Calculated properties

| crystal | symmetry | system | theory | remark | result |
|---|---|---|---|---|---|
| 4H-SiC | P63mc | S on C's site next to vanadium (V, which isn't a vacancy) on Si's site, 4H polytype, charge +1, spin 1, on the quasi-cubic site of C and the quasi-cubic site of Si, about C3v symmetry | r²SCAN on HSE06 geometries | - | summed spin population Σρ(C) 0.09 electrons; summed spin population Σρ(S) 0.04 electrons; summed spin population Σρ(Si) 0.16 electrons; summed spin population Σρ(V) 1.71 electrons |
| C | Fd-3m | Tc on C's site, charge +1, spin 1, about Td symmetry | PBEsol on HSE06 geometries | - | summed spin population Σρ(C) 0.56 electrons; summed spin population Σρ(Tc) 1.44 electrons |
| monoclinic O2Zr | - | pair made of a substitutional Mg impurity at the Zr site and a substitutional C impurity at the O site, S = 1/2 center of charge +1 and roughly C1 symmetry, on the O site coordinated by 3 Zr at 2.09 Å on average | PBEsol on HSE06 geometries | this charge is never the stable one | summed spin population Σρ(C) 0.49 electrons; summed spin population Σρ(Mg) 0.07 electrons; summed spin population Σρ(O) 0.28 electrons; summed spin population Σρ(Zr) 0.16 electrons |
| monoclinic HfO2 | No. 14 | pair made of a substitutional Y impurity at the Hf site and a substitutional C impurity at the O site, S = 1/2 center of charge 0 and roughly C1 symmetry, on the O site coordinated by 3 Hf at 2.08 Å on average | DD-PBE0 on HSE06 geometries | - | summed spin population Σρ(C) 0.72 electrons; summed spin population Σρ(Hf) 0.07 electrons; summed spin population Σρ(O) 0.21 electrons; summed spin population Σρ(Y) 0.00 electrons |